DFT results

At the PBEsol on r2SCAN geometries level, an excess Cu atom in non-crystalline MgSiO3 (in charge state -1, EF = (E_VBM + E_CBM)/2, averaged over the most favourable site per cell) (remark: not checked against measurements; a learned potential made the glass) shows a solution energy (against bulk Cu) of 3.21 eV and a solution energy (against a free Cu atom) of -0.87 eV. At the optB88-vdW//rev-vdW-DF2 level, the dissociation of adsorbed CH3NHCH into adsorbed CH3NHC and H on the Al/Co-terminated CoAl(110) surface (remark: the same calculation in rev-vdW-DF2 missed its lab check; the saddle is mainly another motion than the bond's breaking) shows an activation barrier from the adsorbed reactant of 0.26 eV. At the ωB97X-D3(BJ) level, the vapor-phase conversion of RhH(CO)3 into RhH(SiH2Cl)Cl(CO)3 via SiH2Cl2 oxidative addition shows an activation entropy at 298 K and 1 bar (from separated reactants, singlet path) of -178.1 J/(mol K) and a zero-point contribution to the activation enthalpy (from separated reactants, singlet path) of 5.0 kJ/mol. At the rev-vdW-DF2 level, SiFN(CH3)2 adsorbed on Co/Si-terminated CoSi(100) (remark: this method missed its lab check) shows a formation energy (against CH4(g), NH3(g), SiH4(g), HF(g) and H2(g)) of -1.12 eV. According to RPBE ΔSCF on r2SCAN+rVV10 geometries, a surface Si atom (bonded to 3 Co and 3 Si, and to Cl of the adsorbate; level with the adsorbate-free surface's top heavy atom) beside reacted SiHCl3 (split into Cl2Si (on Co and Si), H (on Si) and Cl (on Co and Si)) on clean Si-Co-Si trilayer-terminated CoSi2(111) (areal coverage of 0.91 per square nanometer) (remark: its lab check passed, but had no case like this; other products may be lower) has a core-level Si 2p3/2 binding energy (from the Fermi level, calibrated to one measured line) of 99.72 eV and a core-level Si 2p3/2 binding-energy shift (relative to the substrate's own line) of 0.23 eV. At the binary-encounter-Bethe (BEB) theory on Hartree-Fock orbitals with an ωB97M-V threshold level, gaseous PS2 (name: phosphorus disulfide) (remark: not checked against measurements; its ionization threshold is unsure) shows a peak total electron-impact ionization cross section of 10.2 Å² and an electron energy at the peak of the ionization cross section of 60 eV. According to HSE06 + Boltzmann transport with a constant mean free path, Ni2P [No. 189] (r2SCAN lattice parameters and atomic positions) (remark: the same calculation in r2SCAN missed its lab check) has an apparent carrier density from the size of the mean Hall coefficient at 295 K of 3.92 ×10²² cm⁻³ and a Hall mobility at 295 K per nm of mean free path of 1.14 cm²/(V s). According to PBE0-D3(BJ), the gas-phase reaction Ca(acac)2 → Ca(acac) + acac (acac: acetylacetonato) (remark: not checked against measurements) has a bond dissociation enthalpy at 298 K of 503.1 kJ/mol and a reaction entropy at 298 K and 1 bar of 202 J/(mol K). At the RPBE level, Ru/Rh(111) (single adatom) (remark: the same calculation in r2SCAN+rVV10 missed its lab check on metal adatoms; functionals disagree on its spin) shows an adsorption energy from the free atom (negative if bound) of -3.979 eV. According to r2SCAN on r2SCAN+rVV10 geometries, an N atom (bonded to 2 H and N; accepting an H bond from O, donating an H bond to O) of intact adsorbed N2H4 on hydroxylated monoclinic HfO2(-111) surface (2.3 terminal OH/nm², 2.3 bridging OH/nm²) (areal coverage of 0.76 per square nanometer) has a Bader charge of N (ground state) of -0.82 e, a Bader charge of N (with the core hole, counting its charge) of -0.92 e and an adsorbate's gain of Bader electrons with the core hole (which overstates the charge transfer) of 0.17. According to r2SCAN+rVV10, a Si atom (bonded to 3 H and N) of intact adsorbed SiH3(NiPr2) on dried amorphous SiO2, with strained, exposed Si and 1.4 free OH per nm² (coverage 0.69 per nm²) (remark: one small patch, and a learned potential made the glass; the surface is metastable, as it has a lower form; at best metastable, as a reacted form is lower) has a shortest bond length Si-H of 1.47 Å, a longest bond length Si-H of 1.48 Å, a bond length Si-N of 1.84 Å and a height above the adsorbate-free surface's top heavy atom of 1.5 Å. At the r2SCAN+rVV10//rev-vdW-DF2 level, solid Ru(C5H4Cl)(C5H5) (C5H4Cl has SMILES Clc1cc[cH-]c1) (hypothetical molecular crystal isostructural with the Fe analogue, space group P21/c, 8 f.u. per primitive cell, ordered approximation to a disordered crystal) (remark: the same calculation in rev-vdW-DF2 missed its lab check on differences between like compounds) shows a static sublimation energy (no vibrations) of 93.0 kJ/mol and a sublimation enthalpy at 298 K (estimated as the static energy minus 2RT) of 88.0 kJ/mol.